Mo2SSe3 (space group Cm) | HSE06@PBE | computed direct band gap 1.703 eV
PbBr₂ (space group P-3m1), 2D form, 1L | PBE0@PBE | ionization potential (IP) 8.0 eV
Li2SnN2 (space group P-3m1), (10-11) surface, 10.0 Å film | PBEsol | mean nearest-neighbour distance 1.996 Å | vertical distance between the film's topmost and bottommost nuclei 11.60 Å | minimum atomic pair distance r_min 1.822 Å
GeSiSO3 (space group P1) | r2SCAN (remark: doubtful) | hole effective mass (harmonic mean over directions) 3.241 m_0